Relaxed structures from a DFT study of these cases:
- solid Re(C10H15)(CO)3 (C10H15 has SMILES CC1=C(C)CC(C)=C(C)[CH-]1); molecular crystal, hypothetical packing copied from the Mn analogue
- gaseous Re(C10H15)(CO)3 (C10H15 has SMILES CC1=C(C)CC(C)=C(C)[CH-]1); hypothetical packing copied from the Mn analogue

They can include metastable forms, forms that only their symmetry keeps from distorting, and reference structures, such as a clean host or a free molecule. Many lattices were held, and may come from another functional.

The crystal (Re(C10H15)(CO)3), relaxed in rev-vdW-DF2 with the lattice free:
{"group": "P2_1/c", "cell": {"a": 11.91, "b": 9.224, "c": 12.796, "beta": 108.67}, "sites": [["C", "4e", 0.0298, 0.6238, 0.6572], ["C", "4e", 0.0821, 0.7072, 0.9151], ["C", "4e", 0.1532, 0.6812, 0.7089], ["C", "4e", 0.1731, 0.6652, 0.205], ["C", "4e", 0.2247, 0.5526, 0.4683], ["C", "4e", 0.2352, 0.0685, 0.2802], ["C", "4e", 0.2504, 0.5912, 0.7647], ["C", "4e", 0.2887, 0.6048, 0.2598], ["C", "4e", 0.3022, 0.0576, 0.7608], ["C", "4e", 0.3334, 0.669, 0.0076], ["C", "4e", 0.3731, 0.6439, 0.7706], ["C", "4e", 0.3824, 0.7009, 0.3122], ["C", "4e", 0.495, 0.1487, 0.1255], ["H", "4e", 0.0064, 0.5389, 0.7068], ["H", "4e", 0.0234, 0.5744, 0.5769], ["H", "4e", 0.0367, 0.2107, 0.8583], ["H", "4e", 0.1004, 0.5939, 0.1604], ["H", "4e", 0.1526, 0.0938, 0.2975], ["H", "4e", 0.216, 0.1114, 0.7444], ["H", "4e", 0.2339, 0.1288, 0.2052], ["H", "4e", 0.3098, 0.1101, 0.3492], ["H", "4e", 0.3391, 0.0892, 0.6952], ["H", "4e", 0.3627, 0.0985, 0.8394], ["H", "4e", 0.3906, 0.6347, 0.6905], ["H", "4e", 0.4402, 0.5773, 0.8305], ["H", "4e", 0.4417, 0.1416, 0.182], ["H", "4e", 0.4493, 0.2262, 0.0601], ["H", "4e", 0.4932, 0.0414, 0.0877], ["O", "4e", 0.0056, 0.1652, 0.5721], ["O", "4e", 0.2258, 0.0572, 0.0151], ["O", "4e", 0.4076, 0.6039, 0.0738], ["Re", "4e", 0.224, 0.7286, 0.3871]]}

A free molecule (13 C, 15 H, 3 O and 1 Re atoms), relaxed in rev-vdW-DF2:
32
pbc="F F F"
H 0.156 -2.645 2.541
H 1.726 -2.19 1.852
H 0.62 -3.223 0.921
H 1.111 3.217 0.191
H 2.066 2.263 1.348
H 0.593 3.09 1.891
H -1.034 -3.26 -0.415
H -2.419 -2.771 0.579
H -2.347 -2.31 -1.144
H -1.966 3.16 -0.093
H -1.994 2.322 -1.669
H -0.541 3.203 -1.147
H 1.32 0.15 2.211
H -0.398 0.328 2.63
H -2.434 0.068 -1.039
O 3.595 -0.311 -0.327
O 0.661 -2.604 -3.005
O 0.993 1.742 -3.498
C 2.48 -0.267 -0.683
C 0.656 -1.676 -2.293
C 0.86 1.006 -2.596
C 0.669 -2.363 1.602
C 1.042 2.532 1.047
C -1.747 -2.446 -0.234
C -1.365 2.566 -0.802
C 0.306 0.178 1.78
C -1.56 0.075 -0.386
C 0.056 -1.116 1.025
C 0.24 1.295 0.752
C -1.068 -1.161 0.164
C -0.88 1.315 -0.116
Re 0.602 -0.169 -1.088
